NiPtCoFe (Pmmm); r2SCAN meta-GGA; density of states within about 0.2 eV of the Fermi level 0.470 states/eV per atom; mean Fermi velocity 4.925 10⁵ m/s; spin polarisation near the Fermi level -39.55 %; largest spin moment on one atom 3.130 μB
Ga₂TeS (P4/mmm), at p = 4 GPa; DFT (PBE); density of states within about 0.2 eV of the Fermi level 0.302 states/eV per atom; mean Fermi velocity 9.689 10⁵ m/s
Ag₂Mn₃NbC (Fd-3m); DFT (PBE); largest spin moment on one atom 3.120 μB
Cr₄N₃ (I4/mmm); PET-OMat-S (machine-learned potential) (remark: without LO-TO splitting); top optical phonon 610 cm-1
Ni₃CoO₄ (Cmmm), uniaxial strain ε = +3% along [001]; DFT (PBE); lattice constant a 5.966 Å; lattice constant b 8.317 Å; lattice constant c 3.086 Å; density 6.486 g/cm³; mean distance to the nearest neighbour 2.077 Å; shortest distance from Co to its first shell of neighbours 2.068 Å
LiCaAlF6 (P-31m); DFT (PBEsol); energy of formation -3.28 eV/atom
MgSb₂ (P2₁/m); DFT (PBEsol); shortest distance from Mg to another atom 2.921 Å
ZrSiC₂ (R3m), uniaxial strain ε = +0.75% along [0001]; r2SCAN meta-GGA; energy relative to the unstrained cell 0.759 meV/atom; uniaxial stress, positive in tension 2.415 GPa